[optB88-vdW//rev-vdW-DF2] H2* → 2 H* on H-precovered Ru(10-15) (14.8 H/nm²), 1.35 nm² of surface per periodic cell (remark: the same calculation in rev-vdW-DF2 missed its lab check on clean surfaces' barriers; the layer has a lower arrangement that the search missed): energy of the transition state relative to the gas-phase reactant = -0.12 eV, energy of the transition state less that on the clean surface, both relative to the gas = 0.30 eV
[optB88-vdW//rev-vdW-DF2] step 1,3-cyclohexadiene* → cyclo[CH2CHCHCHCHCH]* + H* on Rh(111) bearing a precoverage of 3.0 PF3 per nm², 1.01 nm² cell, chd: 1,3-cyclohexadiene (remark: the same calculation in rev-vdW-DF2 missed its lab check on clean surfaces' barriers; any barrier to entering the layer is left out; the saddle is mainly another motion than the bond's breaking): energy of the transition state relative to the gas-phase reactant = -1.87 eV
[rev-vdW-DF2] the reaction Mo(CH2CHCHCH2)3* → Mo(CH2CHCHCH2)2(CH2CHCCH2)* + H* on Mo(110) precovered with 11.4 O per nm², 1.75 nm² cell (remark: this method missed its lab check on clean surfaces' barriers; the layer has a lower arrangement that the search missed; the barrier may be far too high, as the path may not begin at the reactant's lowest pose; the layer rearranges into a higher form than its reference, and a lower one may exist; any barrier to entering the layer is left out): energy of the transition state relative to the gas-phase reactant = -0.64 eV
[rev-vdW-DF2] HCHO* → CH2* + O* on Ir(111) precovered with 7.8 Cl/nm², 1.03 nm² of surface per periodic cell (remark: this method missed its lab check on clean surfaces' barriers; the barrier may be too high, as the path starts above the reactants' lowest state; the search may have missed a lower arrangement of the layer; a lower path, on which other bonds change too, may exist): energy of the transition state relative to the gas-phase reactant = 1.77 eV, energy of the transition state less that on the clean surface, both relative to the gas = 1.87 eV
[optB88-vdW//rev-vdW-DF2] MoO2Br2* → MoOBr2* + O* on Mo-precovered, Si-terminated tetragonal MoSi2(112) (19.4 Mo/nm²), 1.24 nm² of surface per periodic cell (remark: the same calculation in rev-vdW-DF2 missed its lab check on clean surfaces' barriers; the barrier may be far too high, as the path may not begin at the reactant's lowest pose): energy of the transition state relative to the gas-phase reactant = -6.46 eV
[optB88-vdW//rev-vdW-DF2] the reaction SiCl4* → SiCl3* + Cl* on Si-terminated Mo3Si(110) precovered with 4.4 Cl per nm², 1.35 nm² cell (remark: the same calculation in rev-vdW-DF2 missed its lab check on clean surfaces' barriers; any barrier to entering the layer is left out; DFT didn't follow the whole path): energy of the transition state relative to the gas-phase reactant = -0.36 eV
[rev-vdW-DF2] SiCl4(ads) → SiCl3(ads) + Cl(ads) on iPr-amd-precovered (1.3 nm⁻²) Co/Si-terminated CoSi(100), 1.56 nm² cell, iPr-amd: N,N'-diisopropylacetamidinate (remark: this method missed its lab check on clean surfaces' barriers; any barrier to entering the layer is left out; DFT didn't follow the whole path): energy of the transition state relative to the gas-phase reactant = 0.01 eV